DFT results

HSEsol run on NiYB2 in Amm2, No. 38, +0.75% uniaxial strain along [100] finished: lowest optical phonon at the zone centre (negative if imaginary) = 142.0 cm⁻¹
DFT-PBEsol run on RhTi2 in I4/mmm, No. 139, +1% biaxial strain in the (100) plane finished: lowest optical phonon at the zone centre (negative if imaginary) = 172.3 cm⁻¹
DFT-r2SCAN run on Ta2O5 in Cmmm finished: lowest optical phonon at the zone centre (negative if imaginary) = -33.78 cm⁻¹
PET-OMAD-S (machine-learned potential) run on Mo2VNb in Imm2, No. 44 finished: lowest optical phonon at the zone centre (negative if imaginary) = 187.0 cm⁻¹
GFN1-xTB (tight binding) run on ordered Ge0.625Si0.375 in Cm, No. 8, +2% biaxial strain in the (010) plane, other dimensions held finished: lowest optical phonon at the zone centre (negative if imaginary) = 63.11 cm⁻¹
DFT-PBEsol run on PtTa2 in I4/mcm, No. 140 finished: lowest optical phonon at the zone centre (negative if imaginary) = 75.05 cm⁻¹, resistivity from phonons at 300 K (in the basal plane) = 43.67 μΩ cm, resistivity from phonons at 300 K (along c) = 33.07 μΩ cm, electron-phonon coupling constant λ = 0.437, electrons' mean free path at 300 K = 4.010 nm
HISS run on TaPd in P4/nmm, -3% biaxial strain in the (001) plane finished: lowest optical phonon at the zone centre (negative if imaginary) = 143.1 cm⁻¹
DFT-r2SCAN run on CrRbF6 in R-3, No. 148, -2.4% biaxial strain in the (0001) plane finished: lowest optical phonon at the zone centre (negative if imaginary) = -450.3 cm⁻¹
DFT-r2SCAN run on InNiRuSc in F-43m, No. 216 finished: lowest optical phonon at the zone centre (negative if imaginary) = 169.2 cm⁻¹
PET-OMat-S (machine-learned potential) run on rock salt ScN, +3% biaxial strain in the (110) plane finished: lowest optical phonon at the zone centre (negative if imaginary) = 180.3 cm⁻¹
DFT-r2SCAN run on InZn2KSe4 in I222, No. 23 finished: lowest optical phonon at the zone centre (negative if imaginary) = -60.72 cm⁻¹, mean electronic relative permittivity = 5.565, long-wavelength refractive index (mean over directions) = 2.359
DFT-r2SCAN run on HgCd2Mg3S6 in P3m1, No. 156 finished: lowest optical phonon at the zone centre (negative if imaginary) = 24.24 cm⁻¹